Computed values

r²SCAN predicts that oxygen-deficient, lanthanum-doped HfO2 in the polar Pca21 structure (compensating vacancies on 3.12% of O sites, dopants on 12.5% of cation sites and filling adjacent cation layers one by one along the c axis) (unstressed Hf28La4O62 supercell, single-domain, long axis labelled 1, positive 3 along the polarization relative to the fluorite parent phase) (remark: not checked against measurements; the polar phase is strongly distorted) has a second-order elastic constant C11 of 352 GPa, a second-order elastic constant C22 of 390 GPa, a second-order elastic constant C33 of 354 GPa, a second-order elastic constant C23 of 128 GPa, a second-order elastic constant C13 of 110 GPa and a second-order elastic constant C12 of 139 GPa. r²SCAN-D4/SMD//B3LYP-D4 gives SiH(GeH3)(OH)–GeH3 + H2O (aqueous Si–Ge cleavage assisted by NH3, SiGe cluster model) (associative pathway, 3 additional explicit waters, etchant concentration 1 mol/L) (remark: this method missed its lab check; in ωB97M-V/SMD it lies below a neighboring minimum, so is no barrier from that side) a relative free energy of TS2 at 25 °C (Si-Ge cleavage, separated reactants taken as zero) of 36.2 kJ mol⁻¹. HSE06-D3//r²SCAN+rVV10 gives SiHCl3 on clean MgO(100) (molecularly adsorbed at 0.71 per nm²) (remark: not checked against measurements; a bond of the surface opens) an adsorbate binding energy Eb (more negative = stronger binding) of -1.87 eV. r²SCAN gives zinc blende ZnO:Se with Se on 2.08% of anion sites (Zn48O47Se periodic cell, no epitaxial constraint, relaxed lattice) (remark: not checked against measurements) an energy relative to the wurtzite phase of 16.1 meV per formula unit. r²SCAN-D4//ωB97X-D3(BJ) gives the gas-phase ion-pair formation e⁻ + AlMe2(hmds) → AlMe2⁺ + hmds⁻ + e⁻ (hmds: bis(trimethylsilyl)amido) (remark: not checked against measurements) a thermodynamic energy threshold E_thr at 0 K of 8.40 eV. r²SCAN ΔSCF on r²SCAN+rVV10 geometries gives an F atom (in BF2; bonded to B) of reacted BF3 (split into BF2 (on Al and N) and F (on Al)) on clean (10-10) surface of AlN (1.08 nm⁻² coverage) (remark: its lab check passed, but had no case like this; other products may be lower) a F 1s BE (vs. E_vac of the adsorbate-free surface, one-point calibration to experiment) of 692.56 eV. rev-vdW-DF2//r²SCAN+rVV10 gives a neutral N atom on Si's site in clean Si(001)-2x1, P top layer (slab model with a 2.36 nm² lateral cell) (remark: r2SCAN+rVV10 missed its lab check; includes a rearrangement of the surface) a segregation energy from the ninth to the third atomic layer (under a dimer row), negative if favourable of -0.97 eV, an E_seg(9→4), inter-row site, negative = favourable of 0.28 eV, an E(layer 4, under a dimer row) − E(layer 9) of -0.53 eV and a layer-9-to-layer-6 segregation energy, negative values favour segregation of 0.03 eV. r²SCAN+rVV10 predicts that the added Ga atom (originally bonded to 6 F) carrying 1 I (the surface has 1 F fewer) on GaF3(01-12) with an extra GaF3 formula unit (periodic surface cell, 2.01 nm² in area) has a Bader net atomic charge (NAC) of Ga of 1.83 e, a Ga atom outward displacement of 0.12 Å, a bond length from the Ga atom to its nearest bonded surface atom of 1.93 Å and a residual coordination number of the Ga atom to the surface of 4. HSE06-D3(BJ)//r²SCAN+rVV10 gives the etch step (*Si)2(*SiBr)SiBr + HF(g) → (*Si)2SiBrF + *SiHBr (HF breaking the Si-Si dimer bond) on bromine-passivated Si(100)-2×1 surface with one bromine atom on each dimer atom (simulation box with 1.18 nm² in-plane area) (remark: r2SCAN+rVV10 missed its lab check on barriers) an Ea (from the adsorbed state) of 2.00 eV, an ETS (relative to separated reactants) of 1.88 eV, a reverse barrier height of 1.98 eV and an overall energy barrier (largest rise from any state to a later one) of 2.00 eV. LAK on r²SCAN geometries predicts that V-doped SiGe (F-43m, 3.7×10²⁰ cm⁻³, 1.56% of Si sites substituted) (atomically ordered alloy, neutral dopants on a regular lattice, r2SCAN cell of the dopant-free crystal, SOC off) (remark: the same calculation in HSE06 missed its lab check) has a theoretical doped-minus-undoped band gap difference using the host-like band edges of 0.035 eV. r²SCAN+rVV10 gives polar Pca2₁ HfO2 with cation-site La and anion-site H fractions of 6.25% and 3.12% respectively (stress-free, one SQS (Hf30La2O62H2), homogeneous switching, polar layers become spacers and spacers become polar) a VTS per cation of 35.67 Å3 and a theoretical bandgap (at the transition state) of 4.98 eV. r²SCAN gives a Ga atom (bonded to 4 O; 3.27 Å from the defect) at an O vacancy (charge 0; the missing O was bonded to 3 Ga; nearest metals Ga at 1.6 Å, Ga at 2.5 Å, Zn at 2.6 Å, Ga at 2.6 Å and Ga at 3.3 Å) in amorphous indium gallium zinc oxide with an atomic ratio of In:Ga:Zn = 1:3:2 (remark: such values missed their lab check; a learned potential made the glass) a ⁷¹Ga NMR quadrupolar coupling parameter C_Q of -22.7 MHz and an asymmetry parameter of the nuclear quadrupole interaction of 0.48. HSE06 on r²SCAN geometries gives a single interstitial Rh atom in a-SiBCN:H with 8% H (net charge +1, Fermi energy at midgap, cell average over ground-state sites) (remark: not checked against measurements; the glass is a bond-switching model; the guest binds to a flaw of the glass in some cells; charge or spin leaves the guest in some cells; the glass settled further in some cells) a solution energy with a gas-phase Rh atom as reference of -4.84 eV. rev-vdW-DF2 predicts that NH2 adsorbed on Ir(211) precovered with 1.6 (Cp) per nm² (1.82 nm² cell) has a shortest adsorbate-to-substrate N–Ir bond distance of 2.08 Å and a length of the N–H bond in the adsorbed state of 1.02 Å. RPBE//r²SCAN+rVV10 predicts that the removal of one surface atom as GeS(g) on initially clean Ge(100)-p(2×2) with buckled dimers after adsorption of 6.3 S atoms per nm² (periodic surface cell, 1.28 nm² in area) (remark: not checked against measurements; a rebuilt layer, which a real surface needn't reach; an upper bound) has a minimum removal energy over the sites sampled, any ligands coming from the surface of 1.06 eV. r²SCAN+rVV10 gives interstitial Ru in GeAsSe [Pnna] a net atomic charge of Ru from Bader analysis, defect charge state 0 of -0.07 e and a net atomic charge of Ru from Bader analysis, defect charge state -3 of -0.13 e. HISS + one-dimensional multiphonon theory with HSE06 coupling predicts that an oxygen vacancy defect adjacent to a nitrogen-for-oxygen substitution in β-Ga2O3 (4-fold Ga-coordinated O site (mean distance 2.01 Å) and 3-fold Ga-coordinated O site (mean distance 1.87 Å), total magnetic moment 1 μB for q = +2 and 0 μB for q = +1, metastable configuration for q = +1) (remark: other routes probably dominate; such values missed their lab check badly, and real capture can be far faster) has a direct multiphonon electron capture cross-section at 300 K, charge state +2 of 8e-18 cm². PBE0-D3(BJ)/SMD//B3LYP-D4 gives the aqueous cleavage of the Si-C bond of Si(OH)2F-CH2SiH3 (a cluster model of SiC or SiCO) by two HF (3 further explicit waters, etchant at 1 mol/L, its parts already together, associative path) (remark: this method missed its lab check) a free energy of the pre-reaction complex with respect to the isolated reactants at 25 °C of 17.7 kJ mol⁻¹, a ΔG_TS1 relative to the sum of the isolated reactants (Si–F bond making, T = 25 °C) of 56.6 kJ mol⁻¹, a free-energy difference at 25 °C (first intermediate, an adduct, minus separated reactants) of 33.8 kJ mol⁻¹, a TS2 free energy at 25 °C referenced to infinitely separated reactants (Si-F bond forming, 3 H transfers) of 109.5 kJ mol⁻¹, a ΔG(IM2) relative to isolated reactants (adduct, T = 25 °C) of 37.2 kJ mol⁻¹ and a Gibbs free energy of TS3 relative to separated reactants, Si-C cleavage with H transfer, at 25 °C of 143.8 kJ mol⁻¹. HSE06 predicts that Ga on Al's site next to a vacancy of O in theta-Al2O3 [C2/m] (charge -1, spin 1/2, on the Al site with 4 O at a mean 1.77 Å and the O site with 3 Al at a mean 1.79 Å, about C1 symmetry, nucleus: O with 3 Al at 1.75 to 1.89 Å, 1.89 Å from the atom with the most spin) has a p-orbital spin population in the atom's PAW sphere of 0.029 electrons. r²SCAN predicts that an excess Nb atom in non-crystalline Ni60Nb40 (seeded in the largest open-volume sites and relaxed, site-averaged) (remark: not checked against measurements; a learned potential made the glass) has a heat of solution relative to bulk Nb of 0.69 eV and a transition-state solution energy for the easiest hop, relative to bulk niobium of 2.12 eV. PBE0-D3(BJ)/SMD//B3LYP-D4 gives the aqueous oxidation of the Ge-Sn bond of GeF3-SnH3 (a cluster model of GeSn) by HO2⁻ (3 further explicit waters, etchant at 1 mol/L, a second alternative to the lowest path found, multistep oxidation) (remark: this method missed its lab check; rough, as a constrained structure stands in for a saddle) an effective activation Gibbs energy at 25 °C (maximum rise above the lowest preceding minimum, reactants included) of 75.1 kJ mol⁻¹. rev-vdW-DF2 predicts that atomic O on the Si-terminated C49-TiSi2(021) surface (axes a < c < b, the most weakly bound atom of an adsorbed layer of 9.8 O atoms/nm² (8 per cell), with the others left on the surface, most stable site) (remark: the real surface would probably be partly covered by its own adatoms; the layer reconstructs the surface, and other reconstructions may be lower) has a signed vertical distance of O above the clean slab's top atoms of 0.16 Å, a shortest d(O–Si) of 1.72 Å, a shortest d(O–Ti) of 1.92 Å, a minimum separation between this O and the remaining O adatoms of 2.79 Å and a Bader charge of the oxygen atom of -1.39 e. PBEsol on r²SCAN+rVV10 geometries gives a wurtzite ZnO(0001) capacitor with short-circuited W(110) electrodes (thickness 8 cation planes, bcc W lattice-matched to the film, single-domain) (remark: the same calculation in r2SCAN+rVV10 missed its lab check; an interface reacted; sensitive to the k-mesh; a band edge is near the Fermi level in r2SCAN+rVV10, so carriers may spill into the film; includes any change in the interface's bonding) a change in electron Schottky barrier height on polarization reversal (P away from minus toward the electrode) of -0.17 eV. PBE0-D3(BJ)//ωB97X-D3(BJ) predicts that the gas-phase dissociative ionization e⁻ + RhCp(CO)(thf) → RhCp(CO)⁺ + THF + 2 e⁻ (thf: tetrahydrofuran) (remark: not checked against measurements) has a thermodynamic energy threshold E_thr at 0 K of 7.72 eV. r²SCAN-D4//ωB97X-D3(BJ) predicts that the gas-phase dissociative electron attachment e⁻ + Co(tBu-dad)2 → Co(tBu-dad) + tBu-dad⁻ (tBu-dad: 1,4-di-tert-butyl-1,4-diazabutadiene) (remark: not checked against measurements; a ground state's spin is unsure) has a thermodynamic energy threshold E_thr at 0 K of 3.17 eV. r²SCAN-D4/SMD//B3LYP-D4 gives the oxidative attack of H2SO5 on the Si–Si bond of Si(SiH3)(OH)2–SiH3 (a cluster representing silicon) in water (extra explicit H2O: 3, etchant: 1 M and preassociated, oxidation: single-step) (remark: this method missed its lab check; the change with temperature is unreliable; another saddle is lower in this method) a log10 of the Eyring rate constant per bond (s⁻¹) at 80 °C and 1 M preassociated etchant of 1.5 and a log10 of the Eyring rate constant per bond (s⁻¹) at 130 °C and 1 M preassociated etchant of 1.7. r²SCAN predicts that an O atom (bonded to 2 In and 1 Ga; to 3 In and 1 Ga without the defect; 3.52 Å from the defect) at interstitial H (charge -1; as a hydroxyl; nearest metals Ga at 2.3 Å, In at 2.4 Å, In at 2.5 Å, In at 2.7 Å and In at 2.8 Å) in amorphous In-Ga oxide (In:Ga = 2:1) (remark: not checked against measurements; a learned potential made the glass; it may ionize in a larger cell; metals trap two of the electrons, and in HSE06 such forms are almost never as stable as charge +1; without the cell's charged background, about 0.2 eV higher per unit of positive charge; with the core hole its sign may differ) has an initial-state chemical shift of the O 1s binding energy from its mean in the defect-free film of 0.35 eV and an initial-state ΔBE(O 1s) vs. the same atom without the defect of 0.05 eV. PBEsol predicts that the band of the Mo-N stretch of NH2 bonded to Mo (mixed with the motion of the slab's own bonds; one mode per cell) at the reacting site after the step O-MoOCl3* + NH3 → O-MoOCl2(NH2)* + HCl (earlier: MoOCl4 binds at O-H and loses Cl as HCl) on hydroxylated (101) face of α-cristobalite SiO2 with 4.9 OH nm⁻² present as single silanols (computational cell 1.6 nm² in area) (remark: such values missed their lab check in r2SCAN+rVV10; the product may have lower forms; less sure, as it couples to atoms that were held) has a harm. freq. of 719 cm⁻¹. r²SCAN+rVV10 on rev-vdW-DF2 geometries predicts that an ordered monolayer of the carboxylic acid C7H6O2 (R-COOH → RCOO* + ½ H2, R = phenyl) on clean Ta(110) (2-molecule cell, 5.21 molecules/nm²) (remark: not checked against measurements; a carboxylate has bent over, and binds through its carbon too) has an average reaction energy per adsorbate (uncoated surface and gas as reference, negative = favourable) of -3.55 eV. RPBE on r²SCAN geometries predicts that P-for-W substitution in amorphous Ru46W28N26 (average over sites) (remark: not checked against measurements; a learned potential made the glass; only 2 sites gave a value) has a site-substitution energy against elemental bulk P and W of 1.12 eV. r²SCAN predicts that wurtzite-structure ZnO with 12.5% cation-site occupancy by gallium and 6.25% charge-compensating metal-site vacancies (0 GPa, Zn39Ga6O48 quasirandom supercell, single configuration, one polar domain) (remark: not checked against measurements) has a 33 component of the piezoelectric stress tensor e of 1.29 C/m2, a 31 component of the piezoelectric stress tensor e of -0.48 C/m2, a 15 component of the piezoelectric stress tensor e of -0.44 C/m2 and an e31,eff of a substrate-clamped thin film of -1.13 C/m2. r²SCAN predicts that an extra Mn atom in amorphous Al2O3 (charge +2, mean over cells' lowest sites) (remark: a learned potential made the glass) has a Mn Bader charge of 1.49 e and a total magnetic moment of 5 Bohr magnetons.